Computed values

AlFe4Si3 in P4/mmm
functional: r2SCAN
τ_Drude (300 K, r2SCAN, SOC-corrected where applicable): 54.3 fs
r2SCAN Ziman electron-phonon resistivity at 77 K, SOC-corrected where applicable: 0.26 μΩ-cm
Drude plasma energy at the r2SCAN level, with any correction for the spin-orbit interaction: 4.64 eV
d ln ρe-ph/dT at T = 300 K (r2SCAN, SOC-corrected where applicable): 0.443 % per K
ρ_max/ρ_min over directions (r2SCAN, SOC-corrected where applicable): 1.12
minimum over directions of the phonon-limited resistivity ρ at 300 K (r2SCAN, with SOC correction if any): 4.04 μΩ-cm